First-principles data

Q: What does r2SCAN+rVV10 with HSE06 band edges give for a cobalt-on-germanium substitution (Co_Ge) in ordered GeSe0.75S0.25 (P-1) (chemically ordered alloy, 2i lattice site, coordination shell of 1 S and 2 Se with mean radius 2.53 Å) (remark: this method missed its lab check on levels)?
A: The zero-phonon line energy E_ZPL for capture of an electron by the defect with charge 0 is 0.82 eV, the lattice relaxation energy for electron capture by the 0 charge state is 0.16 eV, the average phonon energy for electron capture in charge state 0 is 15 meV, the lower bound on the HR factor for electron capture at charge 0 is 11.1, the classical electron capture barrier for charge state 0 is 0.66 eV and the emission bandwidth at 300 K for electron capture by a center of charge 0 is 0.22 eV.

Task: estimate the DD-RSH-CAM result for a rhodium-on-arsenic substitution (Rh_As) in monoclinic As2Se3 (P2_1/c) (Wyckoff position 4e, coordinated by 3 Se at 2.42 Å on average).
Answer: 0–0 transition energy for hole capture starting from charge state -1 1.45 eV, relaxation energy E_rel (hole capture, initial charge -1) 0.39 eV, mean phonon energy ħω for hole capture at q = -1 22 meV, lower-bound Huang-Rhys factor for capture of a hole by the defect with charge -1 17.6, classical hole capture barrier (q = -1) 0.73 eV and Eem (radiative h⁺ capture, initial charge -1) 1.07 eV

Task: estimate the DD-RSH-CAM result for Ce on Si's site in zinc-blende GeSi (F-43m) (remark: not converged with the cell's size; a charge may not be stable; not checked against measurements).
Answer: zero-phonon line energy E_ZPL for capture of an electron by the defect with charge 0 0.53 eV, lattice relaxation energy for electron capture by the 0 charge state 0.26 eV, average phonon energy for electron capture in charge state 0 17 meV, lower bound on the HR factor for electron capture at charge 0 15.5 and classical electron capture barrier for charge state 0 0.07 eV

Q: What does r2SCAN with HSE06 band edges give for interstitial Zn in ZrSiO4 (I41/amd) (remark: a lower state may be missing; a charge may not be stable)?
A: The 0–0 transition energy for hole capture starting from charge state +1 is 5.10 eV, the relaxation energy E_rel (hole capture, initial charge +1) is 1.13 eV, the mean phonon energy ħω for hole capture at q = +1 is 77 meV, the classical hole capture barrier (q = +1) is 3.47 eV and the FWHM at 300 K of the luminescence from hole capture by a centre of charge +1 is 0.73 eV.